Simulation summary

- dissociation of cyclic CH(SiCl)CHCHCHCH* into (Cp)* + SiCl* on Co/Si-terminated CoSi2(110): rev-vdW-DF2 length of the breaking Si-C bond in the transition state 2.66 Å, ν_imag of the transition state (magnitude, slab frozen) 119 cm-1, q_Bader(ads) at the TS -0.49 e, zero-point vibrational energy correction to the forward reaction barrier -0.05 eV
- amorphous In-Ga-Zn-O (In:Ga:Zn = 2:1:1), In atom (bonded to 6 O; 3.75 Å from the defect) at interstitial H (charge -1; as a hydroxyl; nearest metals Ga at 2.4 Å, In at 2.7 Å, In at 2.9 Å, Zn at 2.9 Å and In at 3.1 Å): r2SCAN (remark: not checked against measurements; a learned potential made the glass; the structure isn't a minimum in HSE06; it may ionize in a larger cell; metals trap two of the electrons, and in HSE06 such forms are almost never as stable as charge +1; includes a lasting rearrangement of the glass; without the cell's charged background, about 0.2 eV higher per unit of positive charge; with the core hole its sign may differ) In 1s binding energy shift in the initial-state approximation, relative to the In mean in the pristine film -0.34 eV, ΔEB(In 1s, initial state) with respect to the same site in the defect-free cell -0.39 eV
- interstitial N at the coincidence interface of Al3Sc(111) with N-terminated TiN(111), ground-state solute site, one solute per 0.87 nm² of interface, lattice-matched at 1:4 surface cells with a 0° twist, TiN strained by -3.4% and -3.4%: r2SCAN (remark: an idealized interface, with no sites tried inside the TiN) distance between the nitrogen solute and its closest aluminum neighbor 1.80 Å, distance between the nitrogen solute and its closest scandium neighbor 2.05 Å, QTAIM charge of the N solute -2.35 e, N solute Voronoi volume 10.3 Å³
- gaseous Al(allyl)Me2, name: (allyl)dimethylaluminium: ωB97M-V//ωB97X-D3(BJ) (remark: the ion is at best metastable) carbon 2p content of the orbital containing the added electron in the relaxed negative ion 80 %, aluminum 3s content of the orbital containing the added electron in the relaxed negative ion 6 %, hydrogen 1s content of the orbital containing the added electron in the relaxed negative ion 5 %, fraction of the excess-electron orbital not spanned by the occupied free-atom shells at the anion equilibrium geometry 4 %, root-mean-square (RMS) radius of the orbital occupied by the extra electron in the geometry-optimized anion 1.9 Å
- amorphous In-Ga-Zn-O (In:Ga:Zn = 3:1:1), Ga atom (with a share of the trapped electrons; neighbours O at 1.87, 1.90 and 1.91 Å; nearest metal In at 2.73 Å; 1.7 Å from the defect) at an O vacancy (charge 0; the missing O was bonded to 2 In, 1 Ga and 1 Zn; nearest metals In at 1.4 Å, Ga at 1.7 Å, Zn at 2.5 Å, In at 2.5 Å and In at 3.7 Å): HSE06 ΔSCF on r2SCAN geometries (remark: not checked against measurements; a learned potential made the glass) XPS chemical shift ΔEb of the Ga 2p level relative to its mean in the defect-free film -0.51 eV
- LaSi2 in I41/amd, off-center La on Si's site: RPBE + defect scattering theory (remark: not checked against measurements) direction-averaged residual resistivity per atomic percent in the dilute limit 32.3 μΩ cm per at.%
- amorphous InGaZnO4, O atom (bonded to 1 In, 1 Ga and 1 Zn; 2.81 Å from the defect) at interstitial H (charge -1; as a hydroxyl; nearest metals Zn at 2.5 Å, Zn at 2.5 Å, Ga at 2.7 Å, In at 2.9 Å and Ga at 3.0 Å): r2SCAN (remark: such values missed their lab check; a learned potential made the glass; it may ionize in a larger cell; metals trap two of the electrons, and in HSE06 such forms are almost never as stable as charge +1) ¹⁷O quadrupole coupling C_Q (eQV_zz/h) 4.73 MHz, η (EFG) 0.73
- substrate-free HfO2 film 5 cation layers thick, cut parallel to the (101) plane of the tetragonal P42/nmc crystal, indices based on a 3.6 × 3.6 × 5.2 Å unit cell, +1.5% in-plane biaxial strain, no adsorbates: r2SCAN on r2SCAN+rVV10 geometries (remark: not checked against measurements) excess energy of the equally strained parent bulk over the zero-strain bulk monoclinic polymorph (P21/c) 153.5 meV per cation
- gaseous WI5⁻, triplet, anion of: tungsten pentaiodide: ωB97X-D3(BJ) Hirshfeld charge of the tungsten atom 0.15 e, algebraically smallest Hirshfeld charge of an individual iodine atom -0.33 e, most positive Hirshfeld charge on a single I atom -0.17 e, spin population (Hirshfeld) of the tungsten atom 1.60, minimum Hirshfeld spin population on any I atom 0.04, highest Hirshfeld atomic spin density on any I atom 0.13
- Cu0.917Ge0.083 (fcc, random solid solution): r2SCAN a-axis lattice constant 3.609 Å, average Cu-Cu bond length 2.549 Å, average Cu-Ge bond length 2.565 Å, average Ge-Ge bond length 2.810 Å
- free-standing wz-ZnO(10-10) (bulk space group P6_3mc, thickness of 6 cation layers), bare slab subjected to a biaxial strain of +2%: one-shot HSE06 on r2SCAN+rVV10 orbitals and geometries (remark: not checked against measurements) surface formation energy (mean of both faces, relative to the equally strained crystal) 0.91 J/m², energy relative to the bulk wurtzite (P63mc) phase without strain 172.9 meV per cation, energy of the equally strained crystal that it was cut from relative to the bulk wurtzite (P63mc) phase without strain 6.8 meV per cation
- TS2 structure on the Si–O cleavage pathway of Si(OH)2F-OSi(OH)3 (a molecular model of SiO2) reacting with NH3 in water, 3 further explicit waters, etchant at 1 mol/L, associative path; at this point: Si-O forms: ωB97M-V/SMD//B3LYP-D4 Wiberg index of the scissile Si–O bond to the leaving group 0.62, central Si atomic charge (IAO) 1.91 e, charge of the departing O atom in the intrinsic atomic orbital basis -1.04 e, bond order (Wiberg) of the nascent Si–O bond 0.06